Simulation summary

Crystal, Case, Theory, Result
gaseous Sb(SiMe3)⁺, "doublet, rearranged, cation of: (trimethylsilyl)antimony", ωB97X-D3(BJ), Sb–Si distance 2.413 Å
gaseous Sb(SiMe3)Cl2, -, PBE0-D3(BJ), Sb-Si internuclear separation (center-ligand) 2.612 Å; Sb-Cl internuclear separation (center-ligand) 2.366 Å; IAO net atomic charge on the central antimony atom 0.65 e; atoms-in-molecules (AIM) charge of the central Sb atom 0.85 e